DFT results

| crystal | symmetry | case | theory | volume per atom [Å³ per atom] |
|---|---|---|---|---|
| Sn₄InNi₂Au | P3̄m1 | +0.5% biaxial strain in the (11-20) plane | r2SCAN meta-GGA | 21 |
| Cd₂PbSSe₂ | Imm2 | - | TPSS | 32 |